## Zr5Si3N (space group No. 193)
r²SCAN results
E_f: -1.17 eV atom⁻¹

## La2Ni3Zn2 (space group No. 12)
r²SCAN results
E_f: -0.32 eV atom⁻¹

## Hg3HfSe2Cl6 (space group No. 14)
r2SCAN+rVV10 results
E_f: -1.28 eV atom⁻¹

## BaLaCo4P4 (space group No. 123)
r²SCAN results
E_f: -0.93 eV atom⁻¹

## NaGd(SO4)2·H2O (space group No. 154)
r²SCAN results
E_f: -2.00 eV atom⁻¹

## VZn2 (space group No. 139)
r²SCAN results
E_f: -0.12 eV atom⁻¹

## K2LuIO6 (space group No. 225)
r²SCAN results
E_f: -1.87 eV atom⁻¹

## CuHf4S8 (space group F-43m)
r²SCAN results
E_f: -1.65 eV atom⁻¹

## K2ZnPt2O6 (space group No. 12)
r²SCAN results
E_f: -1.23 eV atom⁻¹

## YScN2 (space group P4/mmm)
r²SCAN results
E_f: -1.97 eV atom⁻¹

## Au6GaSn (space group No. 148)
r²SCAN results
E_f: -0.02 eV atom⁻¹

## V8Ge2C3N3 (space group No. 164)
r²SCAN results
E_f: -0.78 eV atom⁻¹

## ScZnIn2 (space group No. 63)
r²SCAN results
E_f: -0.33 eV atom⁻¹

## Tl3HoSc2Te6 (space group No. 12)
r2SCAN+rVV10 results
E_f: -1.12 eV atom⁻¹

## AgTeO4 (space group Cccm)
r²SCAN results
E_f: -0.65 eV atom⁻¹

## Li2CoRh2O6 (space group No. 12)
r2SCAN+U results
E_f: -1.41 eV atom⁻¹